Computed values

the orthorhombic C3 Mo1 Si2(010) surface (Imm2) (film thickness 19.3 Å) was studied in PET-OMat-S (machine-learned potential), where its surface energy γ equals 1.6 J/m².
rhombohedral ordered Ge0.9Si0.1 (R3m) was studied in PBE, where its C33 equals 139.2 GPa and its C44 equals 42.11 GPa.